DFT results

At the PBEsol level, Zr3Al in Pm-3m (at 8 GPa) (remark: doubtful) shows an electron-phonon mass enhancement parameter λ of 0.403.
According to PBEsol, fluorite-type LuH2 in Fm-3m (+0.75% biaxial strain in the (001) plane) has a volumetric mass density of 9.566 g cm⁻³, a mean distance to the closest neighbouring atom of 2.153 Å, a minimum first-shell coordination distance d_min of H of 2.153 Å, a maximum first-shell bond length around hydrogen of 2.153 Å and a lattice strain Δd/d0 of the (001) planes of -0.670 %. When unstrained LuH2 (fluorite, Fm-3m) is measured, the density is 9.22 g/cm³.